## MoS$_8$SnZr$_2$ (C2/m), Sn$_{\mathrm{Zr}}$[0], periodic cell with 24 atoms
LDA results
electronic DOS in a window of about ±0.4 eV centered on the Fermi energy: 0.388 states/eV per atom

## Au$_2$EuGe$_2$SrZn$_4$ (Amm2)
PBEsol results
electronic DOS in a window of about ±0.4 eV centered on the Fermi energy: 0.914 states/eV per atom
degree of spin polarisation around E$_F$: 65.63 %
isotropic shear modulus μ (Hill approximation): 36.21 GPa
E$_{Hill}$: 94.20 GPa
Γ-point frequency of the computational cell's topmost phonon branch: 225.1 1/cm
max. atomic spin moment m$_s$: 6.741 μB

## AuMg$_4$Zn$_3$ (R$\bar{3}$m)
HSE06 results
electronic DOS in a window of about ±0.4 eV centered on the Fermi energy: 0.268 states/eV per atom

## AlAuMoTi (Pmmm), Nb$_{\mathrm{Ti}}$, 1 of 8 replaced
PBEsol results
electronic DOS in a window of about ±0.4 eV centered on the Fermi energy: 0.614 states/eV per atom

## HfN$_6$Ti$_4$Zr (P3m1)
PBEsol results
electronic DOS in a window of about ±0.4 eV centered on the Fermi energy: 0.387 states/eV per atom

## AgPt$_6$W (P4/mmm), V$_{\mathrm{W}}$[0], periodic cell with 32 atoms
LAK results
electronic DOS in a window of about ±0.4 eV centered on the Fermi energy: 0.766 states/eV per atom

## CrNi$_6$Sb (P4/mmm), V$_{\mathrm{Cr}}$[0], periodic cell with 32 atoms
PBEsol results
electronic DOS in a window of about ±0.4 eV centered on the Fermi energy: 1.106 states/eV per atom
degree of spin polarisation around E$_F$: 26.68 %
total spin moment m$_s$ of the cell: 4.724 μB
max. atomic spin moment m$_s$: 1.488 μB

## Co$_3$FeNi$_3$Pt (R$\bar{3}$m), V$_{\mathrm{Fe}}$[0], periodic cell with 32 atoms
HSE06 results
electronic DOS in a window of about ±0.4 eV centered on the Fermi energy: 0.314 states/eV per atom
degree of spin polarisation around E$_F$: -41.40 %
max. atomic spin moment m$_s$: 3.366 μB

## NbMo3N4 (P3m1), C substituting for N (site 4 of 8), 4.17% C
HISS results
electronic DOS in a window of about ±0.4 eV centered on the Fermi energy: 0.254 states/eV per atom

## OSc$_3$Sn (Pm$\bar{3}$m), H$_{\mathrm{O}}$, 1 of 8 replaced
HSE03 results
electronic DOS in a window of about ±0.4 eV centered on the Fermi energy: 0.738 states/eV per atom

## La4PdAg3 (Pmm2), neutral La interstitial, 32-atom cell
v2-sregTM results
electronic DOS in a window of about ±0.4 eV centered on the Fermi energy: 1.007 states/eV per atom

## InS$_4$Sc$_8$ (I4/m)
r²SCAN+rVV10 results
electronic DOS in a window of about ±0.4 eV centered on the Fermi energy: 0.605 states/eV per atom

## AsMo (P3m1), Bi$_{\mathrm{As}}$, 1 of 18 replaced
LDA results
electronic DOS in a window of about ±0.4 eV centered on the Fermi energy: 0.500 states/eV per atom

## PdAgCu4Sn2 (Pm), neutral Sn vacancy (site 2 of 2), 32-atom cell
r2SCAN results
electronic DOS in a window of about ±0.4 eV centered on the Fermi energy: 0.312 states/eV per atom

## Zr15SnNb4C8N12 (Cm)
r2SCAN results
electronic DOS in a window of about ±0.4 eV centered on the Fermi energy: 0.251 states/eV per atom

## IrLaZn (Pnma), V$_{\mathrm{Zn}}$[0], periodic cell with 24 atoms
PBEsol results
electronic DOS in a window of about ±0.4 eV centered on the Fermi energy: 0.487 states/eV per atom

## Ba$_2$Co$_4$La$_2$O$_{11}$ (Pmmm), V$_{\mathrm{O}}$[0] (site 4 of 6), periodic cell with 38 atoms
r2SCAN results
electronic DOS in a window of about ±0.4 eV centered on the Fermi energy: 0.299 states/eV per atom
degree of spin polarisation around E$_F$: -50.98 %
total spin moment m$_s$ of the cell: 22.63 μB
max. atomic spin moment m$_s$: 2.624 μB

## Zr4N3 (C2/m)
r²SCAN+SOC results
electronic DOS in a window of about ±0.4 eV centered on the Fermi energy: 0.364 states/eV per atom

## Ba4GaGe7 (P-6m2)
OFR2 results
electronic DOS in a window of about ±0.4 eV centered on the Fermi energy: 0.543 states/eV per atom

## C$_4$Nb$_3$Ti$_5$ (Cm), V$_{\mathrm{C}}$[0] (site 1 of 3), periodic cell with 24 atoms
SOGGA results
electronic DOS in a window of about ±0.4 eV centered on the Fermi energy: 0.725 states/eV per atom

## AlGa$_2$Ni$_3$ (P$\bar{3}$m1), Zn$_{\mathrm{Ga}}$, 1 of 12 replaced
AM05 results
electronic DOS in a window of about ±0.4 eV centered on the Fermi energy: 0.472 states/eV per atom

## LaCuIn (P31m), Mg substituting for In, 1 in 9
PBEsol results
electronic DOS in a window of about ±0.4 eV centered on the Fermi energy: 0.694 states/eV per atom

## fluorite-type Al$_2$Pt, Ag$_{\mathrm{Pt}}$, 1 of 8 replaced
LAK results
electronic DOS in a window of about ±0.4 eV centered on the Fermi energy: 0.362 states/eV per atom

## Ge$_3$Hf$_5$ (P6$_3$/mcm), La$_{\mathrm{Hf}}$ (8-fold site), 1 of 20 replaced
r2SCAN results
electronic DOS in a window of about ±0.4 eV centered on the Fermi energy: 0.488 states/eV per atom

## AuPt$_2$Sc$_3$ (P4/mmm), Pt$_{\mathrm{Au}}$[0], periodic cell with 24 atoms
optB88-vdW results
electronic DOS in a window of about ±0.4 eV centered on the Fermi energy: 0.682 states/eV per atom

## CGeMn$_3$ (R$\bar{3}$m), Sb$_{\mathrm{Ge}}$, 1 of 7 replaced
r2SCAN results
electronic DOS in a window of about ±0.4 eV centered on the Fermi energy: 0.536 states/eV per atom
degree of spin polarisation around E$_F$: -48.57 %
total spin moment m$_s$ of the cell: 73.56 μB
max. atomic spin moment m$_s$: 3.329 μB

## WMoCu2Al8 (P312), neutral Mo-on-Cu antisite (next to 9 Al and 3 W), 36-atom cell
HSE12s+SOC results
electronic DOS in a window of about ±0.4 eV centered on the Fermi energy: 0.353 states/eV per atom

## Al$_9$Hf$_2$Sc (P4/mmm), B$_{\mathrm{i}}$[0], periodic cell with 24 atoms
HSE06 results
electronic DOS in a window of about ±0.4 eV centered on the Fermi energy: 0.306 states/eV per atom

## Ta2MoN3 (Pmc21), neutral N vacancy (next to 4 Mo and 1 Ta), 24-atom cell
r²SCAN+SOC results
electronic DOS in a window of about ±0.4 eV centered on the Fermi energy: 0.301 states/eV per atom

## D019 Ir$_3$Mo, Mn$_{\mathrm{Mo}}$, 1 of 6 replaced
PBEsol results
electronic DOS in a window of about ±0.4 eV centered on the Fermi energy: 0.619 states/eV per atom
degree of spin polarisation around E$_F$: 16.39 %
total spin moment m$_s$ of the cell: 3.578 μB
max. atomic spin moment m$_s$: 3.160 μB

## ordered W$_{0.5}$Mo$_{4.5}$Ge$_2$Si (P1), W$_{\mathrm{Mo}}$[0] (site 2 of 8), periodic cell with 32 atoms
PBEsol results
electronic DOS in a window of about ±0.4 eV centered on the Fermi energy: 0.638 states/eV per atom

## Co$_2$NiSi$_5$Ti (P3m1), Ni$_{\mathrm{Co}}$[0] (next to 5 Si and 3 Ti), periodic cell with 36 atoms
HSE12s results
electronic DOS in a window of about ±0.4 eV centered on the Fermi energy: 0.261 states/eV per atom